crystal & space group & theory & remark & incompressibility [GPa] \\
\hline
monoclinic Tl$_{2}$AlF$_{6}$ & C2/m & SevenNet-0 (machine-learned potential) & doubtful: it relaxed to a cell whose proportions differ from the given one's by over 8% & 16 \\
Pb2HgSn3S6 & C2/m & PET-MAD-S 1.6 (machine-learned potential) & - & 31 \\
cubic Cr$_{3}$Sn & Pm$\bar{3}$n & DFT (PBEsol) & - & 218 \\
monoclinic Cs$_{2}$In$_{3}$I$_{2}$Br$_{3}$ & C2/m & SevenNet-0 (machine-learned potential) & doubtful: it relaxed to a cell whose proportions differ from the given one's by over 8% & 8 \\